Compound  Symmetry  Functional  ΔEf [eV/atom]
Rb2SrMgBi2  P-4m2, #115  DFT-LDA  -0.7